First-principles data

Crystal	Symmetry	Functional	Result
Na₆BaO₄	P4₂/nmc	DFT (r2SCAN)	Bader volume averaged over Na sites 9.6 Å³; Bader volume averaged over Ba sites 29.6 Å³; Bader volume averaged over O sites 23.4 Å³
MgZr₂Al	P4/mmm	DFT (r2SCAN)	DOS at E_F 0.62 per eV per atom
K2Na2Sn3S8	C2/c	r2SCAN+rVV10	volume 25.5 Å3/atom
La₆Ag₅	Immm	DFT (r2SCAN)	average Bader charge of La 1.20 e; average Bader charge of Ag -1.44 e
Zr2TaMo	P4mm	DFT (r2SCAN)	bare plasma frequency ω_pl 5.04 eV; Fermi velocity v_F (rms) 3.98 ×10⁵ m/s; λ × ρ_0 8.29 ×10⁻¹⁶ Ω m²; ω_p,min 4.00 eV; ħω_p (max) 5.49 eV; resistivity × MFP along the best axis 6.82 ×10⁻¹⁶ Ω m²
ScGa6Al2	P21/c	DFT (r2SCAN)	Bader volume averaged over Sc sites 11.2 Å³; Bader volume averaged over Ga sites 20.1 Å³; Bader volume averaged over Al sites 14.1 Å³
Rb₃Sb₂OCl₁₀	I4/mmm	r2SCAN+rVV10	bare plasma frequency ω_pl 1.25 eV; Fermi velocity v_F (rms) 2.52 ×10⁵ m/s; λ × ρ_0 84.3 ×10⁻¹⁶ Ω m²; ω_p,min 1.21 eV; ħω_p (max) 1.33 eV; resistivity × MFP along the best axis 80.0 ×10⁻¹⁶ Ω m²
TaVGe	P-62m	DFT (r2SCAN)	volume 15.4 Å3/atom
Mn₂CoAu	P4/mmm	DFT (r2SCAN)	Bader volume averaged over Mn sites 11.3 Å³; Bader volume averaged over Co sites 13.9 Å³; Bader volume averaged over Au sites 20.4 Å³
La₂Mg₁₆Zn	R3m	DFT (r2SCAN)	bare plasma frequency ω_pl 2.87 eV; Fermi velocity v_F (rms) 4.46 ×10⁵ m/s; λ × ρ_0 28.6 ×10⁻¹⁶ Ω m²; ω_p,min 2.77 eV; ħω_p (max) 3.05 eV; resistivity × MFP along the best axis 25.4 ×10⁻¹⁶ Ω m²
AgHgF₃	R3c	DFT (r2SCAN)	basal-plane hole effective mass 6.5 mₑ; m_h* (∥ c) 18 mₑ
Sc₆Pd₅Sn	Cmmm	DFT (r2SCAN)	DOS at E_F 0.63 per eV per atom
Nb₂Se₂S	P2₁/m	DFT (r2SCAN)	calculated band gap 0.00 eV
Y₃Ag₃Al₈	Immm	DFT (r2SCAN)	enthalpy of formation -0.41 eV/atom
Gd₃Ru₄Si₁₂	Cmce	DFT (r2SCAN)	C11 312 GPa; C12 85.2 GPa; C13 84.8 GPa; C22 303 GPa; C23 63.3 GPa; C33 303 GPa
Li₂SrHfF₈	I-4	DFT (r2SCAN)	E_hull 5 meV per atom; cohesive energy 5.38 eV/atom; crystallographic density D_x 4.94 g/cm^3; E_form (SOC) -3.846 eV/atom
Rb₂PtF₄	P4/mmm	DFT (r2SCAN)	splitting of the top two valence bands 0.38 eV
BaCuSF	P4/nmm	DFT (r2SCAN)	pressure coefficient of the band gap dE_g/dP -0.7 meV/GPa; calculated dE_g/d ln V 0.05 eV; calculated direct-gap volume deformation potential a_V 0.05 eV; bulk modulus of elasticity 66.8 GPa
KCaAt₃	Cmcm	r2SCAN+rVV10	nearest-neighbour Ca–At distance 3.19 Å; nearest-neighbour K–At distance 3.57 Å
Cs₃MoF₆	Fm-3m	r2SCAN+U	magnetic moment on the molybdenum atom 1.74 μ_B; magnetic moment on the fluorine atom 0.03 μ_B
La₄Ni₃Ge₈	Pmm2	DFT (r2SCAN)	Ge 4s electron count per atom (filled states) 1.4; barycentre of the filled part of the Ge 4s band referenced to the Fermi energy -8.51 eV; Ge 4p electron count per atom (filled states) 2.8; barycentre of the filled part of the Ge 4p band referenced to the Fermi energy -2.80 eV
RhPt₅	P4/mmm	DFT (r2SCAN)	nearest-neighbour Rh–Pt distance 2.73 Å; Pt–Pt nearest-neighbor distance 2.76 Å
Rb₂Se₃	Cmc2₁	r2SCAN+rVV10	enthalpy of formation -0.97 eV/atom
Na₃AmF₈	I4/mmm	DFT (r2SCAN)	N_v at 300 K 4.4e+20 cm^-3; energy separation to the next valence band of the same spin 0.58 eV; separation of the valence-band edges of the two spin channels 0.68 eV